Compound & Space group & Case & Functional & Remark & Result \\
\hline
MoSn3S4Te4 & Cm & Bi substituting for Te (4-fold site), 1 in 8 & r2SCAN+SOC & doubtful: the cells may differ in a second way, such as a distortion that only some of them made, so their differences needn't come from the stated change & density of states within about 0.4 eV of the Fermi level 0.416 states/eV per atom \\
Ag6Zn6Sn intermetallic & C2/m & neutral Sn-on-Zn antisite defect (site 2 of 2), 26 atoms per supercell & DFT-LDA & - & density of states within about 0.4 eV of the Fermi level 0.247 states/eV per atom \\
WPd4 intermetallic & R-3m & - & HSE06 hybrid DFT & - & density of states within about 0.4 eV of the Fermi level 0.801 states/eV per atom \\
Nb2Mo2S3Se5 & P3m1 & Ta substitutional on Nb (site 2 of 2), 1 out of 6 & DFT-LDA & - & density of states within about 0.4 eV of the Fermi level 0.456 states/eV per atom \\
TaRu2RhAl2 intermetallic & P4mm & neutral Rh-site vacancy (site 2 of 2), 48 atoms per supercell & GGA-PBEsol & - & density of states within about 0.4 eV of the Fermi level 0.624 states/eV per atom \\
LaMnAl3 & R-3m & Mg substituting for Mn, 1 in 7 & HSE06 hybrid DFT & doubtful: the average over energy may be far from the value at the Fermi level itself, and can even change the other way & density of states within about 0.4 eV of the Fermi level 0.214 states/eV per atom \\
CaLa3Pt8 intermetallic & R3m & neutral La-on-Pt antisite defect (site 4 of 4), 48 atoms per supercell & r2SCAN meta-GGA & - & density of states within about 0.4 eV of the Fermi level 0.488 states/eV per atom \\
CuAu11Si2 (copper gold silicide) & Cm & two widely spaced dopants & r2SCAN+SOC & - & density of states within about 0.4 eV of the Fermi level 0.309 states/eV per atom \\
RhPt intermetallic & I4_1/amd & - & r2SCAN meta-GGA & - & density of states within about 0.4 eV of the Fermi level 1.540 states/eV per atom \\
HfPt4Se9Te & P3m1 & neutral Te-on-Se antisite defect (site 4 of 9), 45 atoms per supercell & r2SCAN+D3(BJ) & - & density of states within about 0.4 eV of the Fermi level 0.216 states/eV per atom \\
Ga8As3Sb5 & Pm & - & r2SCAN meta-GGA & - & density of states within about 0.4 eV of the Fermi level 0.034 states/eV per atom \\
NiSi2 & Fm-3m & - & OFR2 & - & density of states within about 0.4 eV of the Fermi level 0.287 states/eV per atom \\
Zr5GaCd2 intermetallic & I4/mcm & - & r2SCAN meta-GGA & - & density of states within about 0.4 eV of the Fermi level 1.144 states/eV per atom \\
In2Ga2BAs5 & R3m & - & OFR2 & - & density of states within about 0.4 eV of the Fermi level 0.050 states/eV per atom \\
La3Bi2S & P-3m1 & Se substituting for S, 1 in 4 & GGA-PBEsol & - & density of states within about 0.4 eV of the Fermi level 0.383 states/eV per atom \\
Ag & - & substitutional Fe atom, 1 out of 27 & WC & doubtful & density of states within about 0.4 eV of the Fermi level 0.404 states/eV per atom \\
MgScSe2 & P-3m1 & S substituting for Se (next to 3 Mg and 3 Sc), 1 in 18 & r2SCAN meta-GGA & - & density of states within about 0.4 eV of the Fermi level 0.338 states/eV per atom \\
La2Pd2In intermetallic & P4/mbm & neutral Pd-on-In antisite defect, 30 atoms per supercell & HISS & - & density of states within about 0.4 eV of the Fermi level 0.482 states/eV per atom \\
ε-Co3N & - & - & SCAN+rVV10 & - & density of states within about 0.4 eV of the Fermi level 0.918 states/eV per atom; spin polarisation near the Fermi level -62.34 %; largest spin moment on one atom 1.254 μB \\
Sr4Pd5Zn3 & P-6m2 & Mg substituting for Zn (site 2 of 2), 1 in 9 & r2SCAN meta-GGA & - & density of states within about 0.4 eV of the Fermi level 0.367 states/eV per atom \\
Ti5CuSb2 (titanium copper antimonide) & I4/mcm & Hf substitutional on Ti (6-fold site), 10% Hf doping & AM05 & - & density of states within about 0.4 eV of the Fermi level 1.175 states/eV per atom \\
ZrNbMoIr intermetallic & F-43m & neutral Zr-on-Ir antisite defect, 32 atoms per supercell & HLE17 & - & density of states within about 0.4 eV of the Fermi level 0.624 states/eV per atom \\
Hf2Pd2Te7Cl & Cm & two widely spaced dopants & r2SCAN+rVV10 & - & density of states within about 0.4 eV of the Fermi level 0.373 states/eV per atom; interaction energy of the pair (negative for attraction) -0.502 eV \\
WRh3 intermetallic & P6_3/mmc & - & optB86b-vdW & - & density of states within about 0.4 eV of the Fermi level 0.715 states/eV per atom \\